1. LaAgZnGa2 (space group I-4m2): OFR2 theoretical band gap E_g 0.00 eV
2. cubic Ta-Zn-Rh-Al compound TaZnRhAl (space group F-43m, #216): HSE06 density of states within about 0.2 eV of the Fermi energy 0.413 states/eV per atom, avg. Fermi velocity v_F 4.853 10⁵ m/s
3. AgAlGeSe2S2 (space group C2): WC (remark: doubtful) conduction-band effective mass 0.54 m_0
4. Mg2CdHgS3Se (space group Pm): MACE-MPA-0 (machine-learned potential) formation energy -0.89 eV per atom